non-crystalline SiO2, reaction Si-O + HCl → Si-Cl + H-O of one molecule with one Si-O bond, at one 1.63 Å bond picked for a low transition state, with the attacked Si bonded to 4 O, and the leaving O to 2 Si at an angle of 122° to the bond; r2SCAN+rVV10 (remark: barely checked against measurements; a learned potential made the glass; probably about 0.2 eV too low, to judge by coupled cluster on molecules; the highest of 2 saddles); E(TS) − E(free molecule) − E(empty glass) 0.72 eV; ΔE‡ relative to the molecule's lowest minimum beside the bond 1.18 eV